First-principles data

We ran MACE-MPA-0 (machine-learned potential) on NaAuPbSe2 [P2/c] (remark: without LO-TO splitting) and found that its ω_max(Γ) is 217 cm^-1.
We ran r2SCAN on Ga3AlAsN3 [Pm] (remark: without LO-TO splitting) and found that its ω_max(Γ) is 591 cm^-1.
When Nb2MoO8 [P1] (+2.4% biaxial strain in the (001) plane) is calculated with PBEsol, the low-frequency dielectric constant is 19.9.
We ran optB88-vdW on Ba2Al7Ge [P-4m2] and found that its V/N is 23.7 Å³/atom.
When InGa4P4Sb [R3m] is calculated with vdW-DF3-opt2 (remark: doubtful: it includes the strain energy of another functional's geometry), the enthalpy of formation is -0.22 eV atom⁻¹.
When Ti6AlIn2N3 [C2/m] is calculated with PBEsol, the B_0 is 153 GPa.
When LiNbO3-type lithium tantalate is calculated with r2SCAN+D3(BJ)-ATM, the low-frequency dielectric constant is 36.7. In the lab, it shows a static permittivity of 46 (single crystal, approximate typical value).
We ran PBEsol on Y2Sc2Sn2N [I4/mmm] and found that its V/N is 21.6 Å³/atom.
When Ba3GeO5 [P-43m] is calculated with DD-PBE0, the theoretical band gap E_g is 4.92 eV.
We ran BEEF-vdW on IrSn [Pnma] (constrained to the IrGe lattice) and found that its DOS within ~0.4 eV of E_F is 0.506 states/eV per atom.
We ran PET-OMAD-S (machine-learned potential) on BaRh2AsP [I4mm] and found that its lowest optical phonon frequency at Γ (imaginary shown as negative) is 80.43 cm^-1.
When ZrNi2Ge [P63/mmc] is calculated with PBEsol, the V/N is 14.0 Å³/atom.
When SiRu2O6 [P-31m] is calculated with r2SCAN, the DOS within ~0.2 eV of E_F is 0.371 states/eV per atom, the spin polarization near the Fermi level is 88.97 % and the highest spin moment of any atom is 0.727 μB.
We ran r2SCAN+D3(BJ) on Ga4Al4TeSe7 [P3m1] (+2% [11-20] uniaxial strain, lateral dimensions fixed) and found that its E_strained − E_unstrained is 3.020 meV/atom and its applied uniaxial stress (σ > 0 for tension) is 1.865 GPa.
We ran OFR2 on Y2Cu2Zn [Immm] and found that its DOS within ~0.2 eV of E_F is 0.816 states/eV per atom.
When HfAlSe [P4/nmm] is calculated with HISS, the lowest optical phonon frequency at Γ (imaginary shown as negative) is 88.06 cm^-1.